DFT results

compound  symmetry  functional  result
K₂Ag₄S₃  C2/m  HSE06 hybrid DFT  theoretical E_gap 0.88 eV
Tl2MgF4  I4/mmm  r2SCAN meta-GGA  minimum Mg–F interatomic distance 1.98 Å; minimum Tl–F interatomic distance 2.83 Å
Mn₃OF₅  C2/m  r2SCAN+U shifted to the HSE06 gap  static refractive index n(0) 1.79; optical permittivity ε_opt 3.21; refractive index at 589 nm 2.04; long-wavelength Δn 0.454; birefringence value (Δn) at λ = 589 nm 0.937; threshold energy for direct absorption of 1 per micrometer 2.51 eV
LiCr2(PO4)3  Cc  r2SCAN+U  saturation magnetisation μ_0M_s 0.22 T